Computed values

At the r2SCAN level, Au4Pt (I4/m, #87) (-1.5% equibiaxial strain in (100)) shows a min. optical phonon freq. at Γ (imag. as negative) of 75.29 cm^-1.

According to r2SCAN, TeO2 (C2) (at 6 GPa) has a min. optical phonon freq. at Γ (imag. as negative) of 125.8 cm^-1.

In the lab, Mg2GeO4 (spinel, Fd-3m) shows a refractive index of 1.768 (at 589 nm). At the PBEsol level, magnesium orthogermanate (Imma, #74) shows a min. optical phonon freq. at Γ (imag. as negative) of 149.9 cm^-1, a mean electronic dielectric constant ε∞ of 3.440, an orientation-averaged phonon thermal conductivity at 300 K of 18.43 W m⁻¹ K⁻¹, an isotropic average of the lattice thermal conductivity tensor at 300 K in the absence of isotopic disorder of 18.84 W m⁻¹ K⁻¹ and a long-wavelength index of refraction (isotropic average) of 1.855.

At the PET-OMat-S+D3(BJ) (machine-learned potential) level, BaNa4P2 (R-3m, #166) shows a min. optical phonon freq. at Γ (imag. as negative) of 70.19 cm^-1.

At the PET-MAD-S 1.6+D3(BJ) (machine-learned potential) level, Cl3IPt (C2/m, #12) (+1.2% equibiaxial strain in (001)) shows a min. optical phonon freq. at Γ (imag. as negative) of 52.63 cm^-1.

At the AM05 level, half-Heusler GePdZr shows a min. optical phonon freq. at Γ (imag. as negative) of 188.0 cm^-1 and a birefringence (ne − no) of 0.000.

According to rVV10, In2TeSe (Cm) (+3% uniaxial strain along [010], other dimensions held) (remark: doubtful: it relaxed to a cell whose proportions differ from the given one's by over 8%) has a min. optical phonon freq. at Γ (imag. as negative) of 48.10 cm^-1.

At the PBEsol level, AsOTa (P2_1/c, #14) shows a min. optical phonon freq. at Γ (imag. as negative) of 76.31 cm^-1.

At the PBEsol level, Al2GaInN4 (R-3m, #166) (at 20 GPa) shows a min. optical phonon freq. at Γ (imag. as negative) of 122.8 cm^-1, an orientation-averaged phonon thermal conductivity at 300 K of 22.55 W m⁻¹ K⁻¹, an in-plane (⊥ c) lattice thermal conductivity at 300 K of 25.50 W m⁻¹ K⁻¹, a c-axis phonon thermal conductivity κph at T = 300 K of 16.65 W m⁻¹ K⁻¹ and an isotropic average of the lattice thermal conductivity tensor at 300 K in the absence of isotopic disorder of 22.73 W m⁻¹ K⁻¹.

At the PBEsol level, Ag2HfWO6 (R-3) (remark: doubtful: two programs disagree under PBEsol) shows a min. optical phonon freq. at Γ (imag. as negative) of 63.20 cm^-1.

According to r2SCAN, zinc orthosilicate-III (Pnma, #62) has a min. optical phonon freq. at Γ (imag. as negative) of 68.03 cm^-1.

At the PBEsol level, MoPt2 (I4/mmm, #139) shows a min. optical phonon freq. at Γ (imag. as negative) of 85.80 cm^-1.